F6 Li1 Rh1 Sr1 (P312) / AM05 (remark: doubtful) / direction-averaged hole mass mh (harmonic mean): 7.001 m0
Hf1 La2 Mg1 O6 (R-3) / DD-RSH-CAM / calculated minimum vertical band gap: 7.490 eV
Mg5 O6 Zn1 (P-3m1) / HSE06 / calculated minimum vertical band gap: 5.367 eV
BaTa2As2O11 (R-3m), -2.4% biaxial strain in the (11-20) plane / evGW@r²SCAN / calculated minimum vertical band gap: 5.673 eV
C4 Nb2 V1 W1 (Pmm2) / PBEsol / density of states N(E) averaged over approximately EF ± 0.2 eV: 0.778 states/eV per atom / modulus of rigidity (Hill average): 141.0 GPa / Hill-averaged Young's modulus: 367.8 GPa / Poisson's ratio (Voigt–Reuss–Hill average): 0.304 / polycrystalline P-wave velocity: 7.361 km/s / polycrystalline transverse sound velocity: 3.905 km/s
Cu5 In1 (P-6m2) / r²SCAN+SOC / density of states N(E) averaged over approximately EF ± 0.2 eV: 0.264 states/eV per atom
Ga6Se5S (Cm) / LDA / direction-averaged hole mass mh (harmonic mean): 0.199 m0 / ΔH_mix relative to GaS (R-3m) and GaSe (R-3m): 2.028 meV/atom
Ag2 Rh3 Sb1 (P-3m1), -2.4% biaxial strain in the (0001) plane / r2SCAN / strain along the (0001) plane normal: 2.106 %